First-principles data

the gas-phase dissociative electron attachment e⁻ + NiH(acac) → NiH⁻ + acac, acac: acetylacetonato by ωB97M-V//ωB97X-D3(BJ) (remark: not checked against measurements; a ground state's spin is unsure) => thermochemical threshold energy at 0 K 3.10 eV